DFT results

amorphous InGaZnO4 of low density (5.53 g/cm³), O atom (bonded to 1 In, 1 Ga and 2 Zn; 3.00 Å from the defect) at interstitial H (charge -1; as H on metal; nearest metals Ga at 1.5 Å, Ga at 2.5 Å, Ga at 2.6 Å, Zn at 3.2 Å and Ga at 3.4 Å) | DFT-r2SCAN (remark: not checked against measurements; a learned potential made the glass; usually not the lowest form at this charge; includes a lasting rearrangement of the glass; without the cell's charged background, about 0.2 eV higher per unit of positive charge; with the core hole its sign may differ) | initial-state oxygen 1s core-electron binding energy minus its mean value in the film without defects -0.15 eV | defect-induced initial-state shift in the O 1s binding energy of the same atom 0.16 eV